Within PBEsol ΔSCF on r2SCAN+rVV10 geometries, an N atom (bonded to 2 C and Si, and to Mo of the surface) of intact adsorbed SiH2(NMe2)2 on clean Mo(110) (coverage 0.89 × 10¹⁴ cm⁻²) (remark: its lab check passed, but had no case like this) is found to have a BE(N 1s) relative to the Fermi edge with single-line experimental calibration of 399.02 eV.
Within PBEsol on r2SCAN+rVV10 geometries, a shorted capacitor of wurtzite Al0.67Sc0.33N (0001) between W(110) electrodes (8 cation planes thick, ordered alloy with zigzag chains of the rarer cation, bcc W strained to fit the film, abrupt single-domain model, with 1 N added for each outermost cation at its top interface) (remark: not checked against measurements; an electrode reconstructed; such voltages were far off in lab checks, mostly with the wrong sign) is found to have a (φn^top − φn^bottom)/e at zero displacement field of 0.91 V.
The ligand transfer F* + BBr3 → Br* + BFBr2, which hands Br to a top Al atom (originally bonded to 6 F) on six-coordinate site of α-AlF3(01-12) (periodic surface cell, 1.92 nm² in area) was studied in ωB97M-V//r2SCAN+rVV10 (remark: not checked against measurements), where its adsorption energy E_ads prior to reaction, with negative values for exothermic adsorption equals -1.14 eV, its overall reaction energy, separated reactants to separated products equals -0.38 eV, its energy of the adsorbed product state with respect to the separated reactants equals -1.43 eV and its ΔE_des of the gaseous product equals 1.05 eV.
The band of the O-H stretch of OH bonded to Si (one mode per cell) at the reacting site after the step Hf-O-H* + TiCl4 → Hf-O-TiCl3* + HCl (earlier: HfCl4 binds at O-H and loses Cl as HCl, then H2O replaces the grafted group's Cl with OH, releasing HCl (three times)) on α-cristobalite SiO2(101) with 4.9 single silanols per nm² (1.6 nm² cell) was studied in GGA-PBEsol (remark: such values missed their lab check in r2SCAN+rVV10; the product may have lower forms), where its ν̃_harm equals 3649 1/cm.